Computed values

With ωB97M-V/SMD//B3LYP-D4, we obtain for the first transition state in the aqueous cleavage of the Si-C bond of SiH-CH2 at a corner of the cage Si4(CH2)6, whose other corners bear H (a cluster model of SiC) by water (3 further explicit waters, in pure water, associative path; at this point: Si-O forms and 2 H transfers) a Si-C Wiberg bond order (bond to the leaving group) of 0.76, an intrinsic atomic orbital charge on the central Si of 1.28 e, an intrinsic atomic orbital charge on the leaving C of -1.08 e and a Si-O Wiberg bond order (forming bond) of 0.54. With ωB97M-V/SMD//B3LYP-D4, we obtain for the second intermediate in the aqueous cleavage of the Si-C bond of Si(OH)2F-CH3 (a cluster model of a low-k organosilicate) by NH2O⁻ (3 further explicit waters, etchant at 1 mol/L, associative path; at this point: adduct) a Si-C Wiberg bond order (bond to the leaving group) of 0.70, an intrinsic atomic orbital charge on the central Si of 1.75 e and an intrinsic atomic orbital charge on the leaving C of -0.90 e. With ωB97M-V/SMD//B3LYP-D4, we obtain for the second transition state in the aqueous oxidation of the Si-C bond of Si(OH)F2-CH2SiH3 (a cluster model of SiC or SiCO) by H2SO5 (3 further explicit waters, etchant at 1 mol/L, its parts already together, multistep oxidation; at this point: C-O forms, Si-C breaks, O-O breaks and H transfer) (remark: probably too high, as this functional overestimates saddles with a long O-O bond) a Si-C Wiberg bond order (bond to the leaving group) of 0.56, an intrinsic atomic orbital charge on the central Si of 1.94 e and an intrinsic atomic orbital charge on the leaving C of -1.02 e. With ωB97M-V/SMD//B3LYP-D4, we obtain for the intermediate in the aqueous cleavage of the Si-C bond of Si(OH)2-CH2 in the ring Si(OH)2CH2(SiH2CH2) (a cluster model of SiC or SiCO) by HF2⁻ (3 further explicit waters, etchant at 1 mol/L, associative path; at this point: adduct) a Si-C Wiberg bond order (bond to the leaving group) of 0.75, an intrinsic atomic orbital charge on the central Si of 1.69 e, an intrinsic atomic orbital charge on the leaving C of -1.10 e and a Si-F Wiberg bond order (new bond) of 0.43. Calculations on the first transition state in the aqueous cleavage of the Si-C bond of SiF3-C6H5 (a cluster model of a low-k film, as made or after a plasma) by water (3 further explicit waters, in pure water, associative path; at this point: Si-O forms) with ωB97M-V/SMD//B3LYP-D4 yield a Si-C Wiberg bond order (bond to the leaving group) of 0.77, an intrinsic atomic orbital charge on the central Si of 1.96 e, an intrinsic atomic orbital charge on the leaving C of -0.46 e and a Si-O Wiberg bond order (forming bond) of 0.23. Calculations on the first transition state in the aqueous cleavage of the Si-C bond of Si(OH)3-CH2Si(OH)3 (a cluster model of SiC or SiCO) by HF (3 further explicit waters, etchant at 1 mol/L, associative path; at this point: Si-F forms and H transfer) with ωB97M-V/SMD//B3LYP-D4 yield a Si-C Wiberg bond order (bond to the leaving group) of 0.75, an intrinsic atomic orbital charge on the central Si of 1.82 e, an intrinsic atomic orbital charge on the leaving C of -1.19 e and a Si-F Wiberg bond order (forming bond) of 0.24. Calculations on the second intermediate in the aqueous cleavage of the Si-C bond of SiF3-CH2Cl (a cluster model of a low-k film, as made or after a plasma) by OH⁻ (3 further explicit waters, etchant at 1 mol/L, associative path; at this point: adduct) with ωB97M-V/SMD//B3LYP-D4 yield a Si-C Wiberg bond order (bond to the leaving group) of 0.66, an intrinsic atomic orbital charge on the central Si of 1.87 e and an intrinsic atomic orbital charge on the leaving C of -0.68 e. Calculations on Si(OH)3-CH2F(aq) (pre-attack state, target bond denoted by the dash) with ωB97M-V/SMD//B3LYP-D4 yield a Si-C Wiberg bond order (bond to the leaving group) of 0.74, an intrinsic atomic orbital charge on the central Si of 1.86 e, an intrinsic atomic orbital charge on the leaving C of -0.39 e, a HOMO energy of -10.882 eV and a LUMO energy (may be a diffuse state) of 0.704 eV.